DFT results

[r2SCAN] tetragonal GaCoCa in P4/nmm, no. 129: normalized volume derivative of the magnetic moment, (V/M)(dM/dV) = 0.99, B = 51.9 GPa
[r2SCAN+rVV10] Ba3Sc2O5I2 in I4/mmm: CBM effective mass = 0.86 m_e
[r2SCAN+U] cubic MnCe₂O₄ in Fd3̄m, no. 227: density = 5.68 g/cm³
[r2SCAN+U] trigonal UHgCsBr₆ in P3̄1c, no. 163: dNN(U–Br) = 2.70 Å, dNN(Hg–Br) = 3.64 Å, dNN(Cs–Br) = 3.82 Å
[r2SCAN] trigonal RhScSb₂ in P3̄m1, no. 164: n(Sc 3d) per atom summed over filled states = 1.9, EF-referenced center of mass of the occupied Sc 3d partial DOS = -2.44 eV, n(Rh 4d) per atom summed over filled states = 8.4, EF-referenced center of mass of the occupied Rh 4d partial DOS = -3.23 eV, n(Sb 5s) per atom summed over filled states = 1.6, EF-referenced center of mass of the occupied Sb 5s partial DOS = -10.09 eV
[r2SCAN + spin-orbit coupling] monoclinic AlGa₂AsSe₃ in Cm, no. 8: VB spin splitting = 0.00 meV, magnitude of the conduction-band spin splitting = 0.00 meV, SOC-induced spin-splitting parameter α (conduction band) = 0.29 eV Å
[r2SCAN] Sr4PdAg in C2/c (remark: elastically unstable): elastic constant C44 = 5.9 GPa, elastic constant C55 = 10.5 GPa, elastic constant C66 = 1.7 GPa, elastic constant C15 = 2.3 GPa, elastic constant C25 = 1.8 GPa, elastic constant C35 = 0.7 GPa
[r2SCAN+rVV10] monoclinic CaZn₂Br₆·6H₂O in C2/m, no. 12: electron DOS mass mde = 0.40 m_e, NC (300 K) = 6.3e+18 cm^-3, spacing of the two lowest CBs = 0.75 eV, mh* = 2.7 m_e, hole density-of-states effective mass = 3.4 m_e, Nv at 300 K = 1.6e+20 cm^-3
[r2SCAN] hexagonal InZn₆Ag₆ in P6/mmm, no. 191: interband ε2 at 3 eV = 7.9, interband ε2 at 5 eV = 3.2
[r2SCAN] cubic Al₂Sc₆CN in Fm3̄m, no. 225: bulk modulus B = 111 GPa
[r2SCAN] cubic IrBiTe in P2₁3, no. 198: r²SCAN bandgap excluding SOC = 0.66 eV
[r2SCAN] Ni12Al3Sb in P4/mmm: dNN(Ni–Al) = 2.48 Å, minimum Ni–Ni interatomic distance = 2.48 Å, dNN(Ni–Sb) = 2.53 Å
[r2SCAN] sanguite (CuKCl₃): electron DOS mass mde = 18 m_e, NC (300 K) = 1.9e+21 cm^-3, splitting between the lowest CB and the next like-spin CB = 0.00 eV, mh* = 9.4 m_e, hole density-of-states effective mass = 13 m_e, Nv at 300 K = 1.1e+21 cm^-3
[r2SCAN] orthorhombic IrRh₄Fe in Pmmm, no. 47: absolute local spin moment on Fe including SOC = 3.27 μB
[r2SCAN+U+rVV10] RbLaCo2Cl8 in R-3: dNN(Co–Cl) = 2.20 Å, dNN(La–Cl) = 2.80 Å, dNN(Rb–Cl) = 3.59 Å
[r2SCAN] tetragonal GaLaSi in I4₁md, no. 109: Ga quadrupolar coupling constant CQ (absolute value) = 13.7 MHz, highest pure quadrupole resonance frequency of gallium = 7.35 MHz, electric field gradient (EFG) Vzz at silicon nuclei = -2.97 ×10²¹ V/m², electric field gradient asymmetry η at the silicon nucleus = 0.55
[r2SCAN] rhombohedral AuAg₃S₂ in R32, no. 155: electron effective mass in the ab plane = 0.77 m_e, effective electron mass in the c direction = 0.33 m_e
[HSE06] Bi6ScNb3O18 in P1: theoretical Eg^dir = 4.00 eV, bandgap calculated with spin–orbit coupling (SOC) = 3.70 eV, theoretical minimum direct band gap with spin-orbit coupling = 3.88 eV
[r2SCAN+U] MgV2O2(BO3) in Pbam: a-axis hole mass mh,a = 8.7 m_e, c-axis hole mass mh,c = 42 m_e
[r2SCAN shifted to the HSE06 gap] CuScHfS4 in Imma: theoretical absorption threshold measured from the band-gap energy = 0.05 eV, direct-transition absorption onset at α = 10 × 10⁴ cm⁻¹ = 2.64 eV, absorption coefficient at 589 nm from direct transitions = 4.8 per μm, η_max of an ideal 0.5 μm thick solar cell (direct transitions only) = 27.9 %
[r2SCAN] Ca12Au6Al in Im-3: unscreened Drude ħω_p = 2.24 eV, lowest bulk plasmon energy = 9.28 eV, −ε1/ε2 at 633 nm = 0.67, solar energy absorption of an opaque layer = 37 %, daylight transmission at 10 nm thickness = 44 %, ⟨ε2^inter⟩ (800–2500 nm) = 37
[r2SCAN] monoclinic Ga₂V₃Ta in C2/m, no. 12: maximum ρλ over the transport axes = 26.3 ×10⁻¹⁶ Ω m²
[r2SCAN] orthorhombic AgBa₃ in Immm, no. 71: mean atomic volume = 49.1 Å³/atom
[r2SCAN] tetragonal ZnPt₄Sr₂As₃ in P4̄m2, no. 115: Sr 4d PDOS at EF (states/eV/Sr atom) = 0.34, Pt 5d PDOS at EF (states/eV/Pt atom) = 0.39, Zn 3d PDOS at EF (states/eV/Zn atom) = 0.008, As 4s PDOS at EF (states/eV/As atom) = 0.061, As 4p PDOS at EF (states/eV/As atom) = 0.43
[r2SCAN] orthorhombic In₂PdMg in Cmcm, no. 63: lightness (L*) = 84, color coordinate a* = 0.00, b* = -2, C* (CIELAB color) = 2
[r2SCAN] YTaGe in P4/nmm: E_form = -0.70 eV/atom
[r2SCAN] orthorhombic GaAu₅Ag₆ in Immm, no. 71: density of electronic states at εF = 0.27 per eV per atom
[r2SCAN] monoclinic ZrSr₂Li₂S₅ in C2/m, no. 12: CBM effective mass = 0.60 m_e
[r2SCAN] monoclinic Ru₂YCaSi₄ in Pm, no. 6: Re εr at 633 nm wavelength = 4.4, imaginary part of the dielectric function at 633 nm = 13
[r2SCAN] cubic InNiCoTi in F4̄3m, no. 216: interband ε2 at 0.5 eV = 11, interband ε2 at 0.75 eV = 11, interband ε2 at 1 eV = 17, interband ε2 at 1.25 eV = 20, interband ε2 at 1.5 eV = 25, interband ε2 at 2 eV = 22
[r2SCAN + spin-orbit coupling] CsRbPbCl4 in I4mm: r²SCAN bandgap including SOC = 2.05 eV
[r2SCAN] orthorhombic GaCuSr₆ in Amm2, no. 38: dNN(Cu–Ga) = 2.40 Å, dNN(Sr–Cu) = 3.16 Å, dNN(Sr–Ga) = 3.23 Å, minimum Sr–Sr interatomic distance = 4.18 Å